Task: estimate the PET-OMAD-S (machine-learned potential) result for intermetallic CaZnAgGa (F-43m, No. 216).
Answer: lowest optical-branch frequency at the BZ center (negative for an imaginary mode) 88.28 1/cm

Task: estimate the HISS result for K2S2Te (Cmc21, No. 36).
Answer: lowest optical-branch frequency at the BZ center (negative for an imaginary mode) 53.84 1/cm

Task: estimate the PET-MAD-S 1.6 (machine-learned potential) result for intermetallic Ti2AgCu (P4mm, No. 99) (in the unit cell of Hf2AgCu).
Answer: lowest optical-branch frequency at the BZ center (negative for an imaginary mode) 109.3 1/cm

Q: What does DFT-PBEsol give for intermetallic Ag2Pt3Zn (P4/mmm, No. 123)?
A: The lowest optical-branch frequency at the BZ center (negative for an imaginary mode) is 53.26 1/cm.

Task: estimate the DFT-PBEsol result for CsK2Cu3As2 (R-3m) (at 2 GPa).
Answer: lowest optical-branch frequency at the BZ center (negative for an imaginary mode) 64.22 1/cm

Q: What does DFT-PBEsol give for CLaSSc (R3m, No. 160)?
A: The lowest optical-branch frequency at the BZ center (negative for an imaginary mode) is 128.4 1/cm.

Q: What does DFT-PBEsol give for Be2STe3Zn2 (Pmm2, No. 25)?
A: The lowest optical-branch frequency at the BZ center (negative for an imaginary mode) is 50.24 1/cm, the orientationally averaged electronic relative permittivity ε_r,∞ is 7.811 and the n_∞ (orientational average) is 2.795.

Task: estimate the rVV10 result for NbSTe (P3m1).
Answer: lowest optical-branch frequency at the BZ center (negative for an imaginary mode) 19.40 1/cm

Q: What does DFT-PBEsol give for intermetallic CaLaIn4 (Imm2, No. 44) (-3% uniaxial strain parallel to [100])?
A: The lowest optical-branch frequency at the BZ center (negative for an imaginary mode) is 35.15 1/cm.

Q: What does rigid-ion Morse (force field) give for α-SrSiO3 (C2/c) (-1.6% biaxial strain in the (100) plane)?
A: The lowest optical-branch frequency at the BZ center (negative for an imaginary mode) is 67.31 1/cm.

Task: estimate the AM05 result for CuGa3P2Se2 (P-4m2, No. 115).
Answer: lowest optical-branch frequency at the BZ center (negative for an imaginary mode) 56.21 1/cm

Q: What does PET-OMat-S (machine-learned potential) give for zirconium titanium silicide (ZrTiSi) (P4/nmm, No. 129)?
A: The lowest optical-branch frequency at the BZ center (negative for an imaginary mode) is 131.0 1/cm.

Task: estimate the Stillinger-Weber (force field) result for mercury zinc telluride (HgZn4Te5) (I-4m2, No. 119).
Answer: lowest optical-branch frequency at the BZ center (negative for an imaginary mode) 35.98 1/cm

Task: estimate the DFT-PBEsol result for Ag3SbTe3 (R3c, No. 161).
Answer: lowest optical-branch frequency at the BZ center (negative for an imaginary mode) 20.66 1/cm

Q: What does DFT-HSE06 give for MgTiN2 (I41/amd)?
A: The lowest optical-branch frequency at the BZ center (negative for an imaginary mode) is -164.0 1/cm.

Q: What does AM05 give for NiAs-type NbS (P63/mmc, No. 194)?
A: The lowest optical-branch frequency at the BZ center (negative for an imaginary mode) is 156.4 1/cm.

Q: What does DFT-r2SCAN give for potassium aluminum oxide (KAlO2) (P-3m1, No. 164)?
A: The lowest optical-branch frequency at the BZ center (negative for an imaginary mode) is 111.7 1/cm, the orientation-averaged phonon thermal conductivity at room temperature is 17.53 W/mK, the lattice thermal conductivity perpendicular to the c axis at room temperature is 19.28 W/mK, the lattice thermal conductivity in the c direction at room temperature is 14.02 W/mK and the average κ_L at room temperature (isotopically pure) is 17.66 W/mK.

Q: What does HSE06+D3(BJ) give for CSe2TaW (P3m1, No. 156)?
A: The lowest optical-branch frequency at the BZ center (negative for an imaginary mode) is 114.7 1/cm.

Q: What does PET-OMat-S (machine-learned potential) give for TiWSi (Pnma)?
A: The lowest optical-branch frequency at the BZ center (negative for an imaginary mode) is 105.6 1/cm.

Task: estimate the DFT-PBEsol result for potassium tantalum fluoride (KTaF6) (Fm-3m, No. 225).
Answer: lowest optical-branch frequency at the BZ center (negative for an imaginary mode) 15.86 1/cm, orientationally averaged electronic relative permittivity ε_r,∞ 1.742, n_∞ (orientational average) 1.320 and n_e − n_o 0.000

Task: estimate the DFT-PBEsol result for Cu2LaO2Te2Y (P4mm, No. 99).
Answer: lowest optical-branch frequency at the BZ center (negative for an imaginary mode) 42.20 1/cm

Task: estimate the DFT-PBEsol result for B2C2Ca (I4/mcm, No. 140).
Answer: lowest optical-branch frequency at the BZ center (negative for an imaginary mode) 206.6 1/cm, orientation-averaged phonon thermal conductivity at room temperature 31.94 W/mK, lattice thermal conductivity perpendicular to the c axis at room temperature 40.99 W/mK, lattice thermal conductivity in the c direction at room temperature 13.83 W/mK and average κ_L at room temperature (isotopically pure) 35.33 W/mK

Q: What does DFT-PBEsol give for LaLuZrGa2 (I-4m2) (at 4 GPa)?
A: The lowest optical-branch frequency at the BZ center (negative for an imaginary mode) is 85.18 1/cm.

Task: estimate the DFT-HSE06 result for potassium silver carbide (KAgC2) (P4/mmm, No. 123).
Answer: lowest optical-branch frequency at the BZ center (negative for an imaginary mode) 66.75 1/cm

Q: What does DFT-PBEsol give for O3SiZn ilmenite?
A: The lowest optical-branch frequency at the BZ center (negative for an imaginary mode) is 143.2 1/cm, the orientation-averaged phonon thermal conductivity at room temperature is 12.00 W/mK, the lattice thermal conductivity perpendicular to the c axis at room temperature is 13.81 W/mK, the lattice thermal conductivity in the c direction at room temperature is 8.359 W/mK and the average κ_L at room temperature (isotopically pure) is 12.26 W/mK.

Q: What does DFT-r2SCAN give for Ga4PAs2Sb (R3m)?
A: The lowest optical-branch frequency at the BZ center (negative for an imaginary mode) is 45.09 1/cm.

Task: estimate the DFT-r2SCAN result for intermetallic BaZnGa2Al (I-4m2, No. 119).
Answer: lowest optical-branch frequency at the BZ center (negative for an imaginary mode) 74.81 1/cm

Task: estimate the DFT-PBEsol result for iron niobium oxide (FeNbO4) (Cmmm, No. 65) (remark: not the ground state).
Answer: lowest optical-branch frequency at the BZ center (negative for an imaginary mode) 67.81 1/cm

Q: What does MACE-MPA-0 (machine-learned potential) give for zirconium indium nitride (Zr2InN) (R3m, No. 160)?
A: The lowest optical-branch frequency at the BZ center (negative for an imaginary mode) is 79.15 1/cm.

Task: estimate the DFT-PBEsol result for C3NScSn3 (Pm, No. 6) (in the unit cell of GaSn3C3N).
Answer: lowest optical-branch frequency at the BZ center (negative for an imaginary mode) 87.86 1/cm

Task: estimate the MACE-MPA-0 (machine-learned potential) result for intermetallic CsNa2Bi (Pmmn, No. 59) (-0.5% uniaxial strain parallel to [010]).
Answer: lowest optical-branch frequency at the BZ center (negative for an imaginary mode) 37.00 1/cm

Q: What does MACE-MPA-0 (machine-learned potential) give for lithium strontium osmium oxide (Li2SrOsO6) (Fm-3m, No. 225)?
A: The lowest optical-branch frequency at the BZ center (negative for an imaginary mode) is -239.2 1/cm.